First-principles data

Compound & Case & Functional & Remark & Result \\
\hline
amorphous In-Ga-Zn oxide (In:Ga:Zn = 1:1:2) & O atom (bonded to 1 In, 1 Ga and 2 Zn; 3.95 Å from the defect) at interstitial H (charge -1; as a hydroxyl; nearest metals In at 2.5 Å, In at 2.6 Å, Zn at 2.6 Å, Zn at 2.8 Å and In at 2.9 Å) & LAK on r²SCAN geometries & such values missed their lab check; a learned potential made the glass; metals trap two of the electrons, and in HSE06 such forms are almost never as stable as charge +1 & quadrupole coupling C_Q of ¹⁷O 2.63 MHz \\
amorphous InZnO_x (In/Zn = 1/1) & O atom (of a hydroxyl; neighbours Zn at 2.05 Å (which has 4 O), In at 2.11 Å (4 O); H at 0.977 Å; 0.98 Å from the defect) at an O vacancy holding two H (charge +2; as one H on metal and a hydroxyl; the missing O was bonded to 4 In; nearest metals In at 1.9 Å, In at 2.2 Å, In at 2.3 Å, In at 2.3 Å and Zn at 3.5 Å) & r2SCAN & such values missed their lab check; a learned potential made the glass; the sign means little, as η is near 1 & quadrupole coupling C_Q of ¹⁷O -5.76 MHz; field-gradient asymmetry η 0.94 \\
amorphous InGaZnO4 of low density (4.75 g/cm³) & O atom (bonded to 2 In and 1 Zn; 3.38 Å from the defect) at an O vacancy holding two H (charge +2; as one H on metal and a hydroxyl; the missing O was bonded to 2 In and 1 Ga; nearest metals Ga at 1.7 Å, In at 2.0 Å, In at 2.4 Å, Ga at 3.3 Å and Zn at 3.8 Å) & r2SCAN & such values missed their lab check; a learned potential made the glass & quadrupole coupling C_Q of ¹⁷O 3.91 MHz; field-gradient asymmetry η 0.75 \\
amorphous InZnO_x (In/Zn = 1/2) & O atom (bonded to 2 In and 2 Zn; 2.95 Å from the defect) at interstitial H (charge -1; as a hydroxyl; nearest metals Zn at 2.4 Å, In at 2.4 Å, In at 2.8 Å, Zn at 3.0 Å and In at 3.0 Å) & r2SCAN & such values missed their lab check; a learned potential made the glass; it may ionize in a larger cell; metals trap two of the electrons, and in HSE06 such forms are almost never as stable as charge +1; the sign means little, as η is near 1 & quadrupole coupling C_Q of ¹⁷O 1.18 MHz; field-gradient asymmetry η 0.94 \\
amorphous In-Ga-Zn-O (In:Ga:Zn = 3:1:1) & O atom (bonded to 4 In; 3.10 Å from the defect) at an O vacancy (charge +2; the missing O was bonded to 2 In, 1 Ga and 1 Zn; nearest metals Zn at 2.1 Å, In at 2.5 Å, In at 2.5 Å, Ga at 2.7 Å and In at 3.5 Å) & LAK on r²SCAN geometries & such values missed their lab check; a learned potential made the glass; includes a lasting rearrangement of the glass & quadrupole coupling C_Q of ¹⁷O 5.12 MHz \\
amorphous Ga-Zn oxide (Ga:Zn = 1:1) & O atom (bonded to 3 Ga; 2.99 Å from the defect) at an O vacancy (charge +2; the missing O was bonded to 2 Ga and 2 Zn; nearest metals Ga at 1.8 Å, Ga at 2.4 Å, Zn at 2.5 Å, Zn at 2.8 Å and Zn at 2.8 Å) & r2SCAN & such values missed their lab check; a learned potential made the glass; includes a lasting rearrangement of the glass & quadrupole coupling C_Q of ¹⁷O 5.65 MHz; field-gradient asymmetry η 0.50 \\
amorphous Ga-Zn oxide (Ga:Zn = 1:5) & O atom (bonded to 1 Ga and 3 Zn; 2.81 Å from the defect) at an O vacancy holding one H (charge +1; as H on metal; the missing O was bonded to 1 Ga and 3 Zn; nearest metals Zn at 1.5 Å, Zn at 2.1 Å, Zn at 2.1 Å, Ga at 2.4 Å and Zn at 3.4 Å) & LAK on r²SCAN geometries & such values missed their lab check; a learned potential made the glass & quadrupole coupling C_Q of ¹⁷O -3.37 MHz \\
amorphous In-Ga-Zn-O (In:Ga:Zn = 5:1:6) & O atom (bonded to 1 In and 3 Zn at 2.01 to 2.17 Å), defect-free, melt-quenched sample 1 & HSE06 on r²SCAN geometries & such values missed their lab check; a learned potential made the glass & quadrupole coupling C_Q of ¹⁷O 2.18 MHz \\
amorphous InZnO_x (In/Zn = 1/3) & O atom (bonded to 4 Zn; 3.85 Å from the defect) at interstitial H (charge -1; as a hydroxyl; nearest metals In at 2.3 Å, Zn at 2.4 Å, Zn at 2.6 Å, In at 2.7 Å and Zn at 2.7 Å) & r2SCAN & such values missed their lab check; a learned potential made the glass; it may ionize in a larger cell; metals trap two of the electrons, and in HSE06 such forms are almost never as stable as charge +1 & quadrupole coupling C_Q of ¹⁷O -2.24 MHz; field-gradient asymmetry η 0.58 \\
amorphous In-Ga-Zn oxide (In:Ga:Zn = 2:1:1) & O atom (bonded to 2 In and 1 Zn; 3.28 Å from the defect) at an O vacancy holding two H (charge +2; as one H on metal and a hydroxyl; the missing O was bonded to 1 In, 1 Ga and 2 Zn; nearest metals In at 1.8 Å, Zn at 2.0 Å, Zn at 2.2 Å, Ga at 2.4 Å and Zn at 3.6 Å) & LAK on r²SCAN geometries & such values missed their lab check; a learned potential made the glass & quadrupole coupling C_Q of ¹⁷O 4.54 MHz \\
amorphous In-Ga-Zn-O (In:Ga:Zn = 4:2:3) & O atom (bonded to 3 In and 1 Ga; 3.34 Å from the defect) at interstitial H (charge -1; as a hydroxyl; nearest metals In at 2.6 Å, In at 2.8 Å, Zn at 2.8 Å, In at 2.9 Å and Zn at 3.0 Å) & LAK on r²SCAN geometries & such values missed their lab check; a learned potential made the glass; it may ionize in a larger cell; metals trap two of the electrons, and in HSE06 such forms are almost never as stable as charge +1 & quadrupole coupling C_Q of ¹⁷O 2.44 MHz \\
amorphous In-Ga-Zn oxide (In:Ga:Zn = 1:3:6) & O atom (bonded to 1 In, 1 Ga and 1 Zn at 1.83 to 2.13 Å), defect-free, quenched sample 1 & HSE06 on r²SCAN geometries & such values missed their lab check; a learned potential made the glass & quadrupole coupling C_Q of ¹⁷O 6.09 MHz \\